DFT-r2SCAN predicts that LuNiC (P4₂/mmc) has a calculated density of 9.61 g cm⁻³, a cohesive energy of the solid of 6.02 eV/atom and a D(EF) of 0.36 per eV per atom.

r2SCAN+rVV10 gives FeWCl₇ (Ama2) a calculated density of 3.45 g cm⁻³, an energy relative to the most stable decomposition products of 41 meV/atom and a cohesive energy of the solid of 3.59 eV/atom.

DFT-r2SCAN predicts that HfCu₂P₂ (P3̄m1) has a calculated density of 8.03 g cm⁻³, an energy relative to the most stable decomposition products of -78 meV/atom, a cohesive energy of the solid of 4.90 eV/atom and a D(EF) of 0.102 per eV per atom.

DFT-r2SCAN predicts that Gd₂C₆P (P3̄m1) has a calculated density of 5.81 g cm⁻³, a cohesive energy of the solid of 6.82 eV/atom and a D(EF) of 0.18 per eV per atom.